First-principles data

V3S2Se4 in P-3m1 / r²SCAN+D3(BJ) / mean density of states in a window of roughly ±0.2 eV centred on E_F 0.487 states/eV per atom / spin polarization P close to the Fermi level 82.23 % / maximum local spin moment 1.248 Bohr magnetons
YTiGe in P4/nmm / WC / mean density of states in a window of roughly ±0.2 eV centred on E_F 1.069 states/eV per atom
Mg3Rh2PdIn3 in P-62m / DFT (PBEsol) / mean density of states in a window of roughly ±0.2 eV centred on E_F 0.450 states/eV per atom / shear modulus (VRH average) 41.72 GPa / Hill Young's modulus E_H 110.3 GPa / single-crystal elastic constant C11 171.3 GPa / single-crystal elastic constant C12 85.96 GPa / single-crystal elastic constant C13 74.11 GPa
Mn6N in P-31m, under biaxial strain of +1.6% in the (0001) plane, other dimensions fixed / DFT (PBEsol) / mean density of states in a window of roughly ±0.2 eV centred on E_F 1.104 states/eV per atom / strain energy E_s 10.88 meV atom⁻¹ / mean biaxial stress (tension positive) 10.61 GPa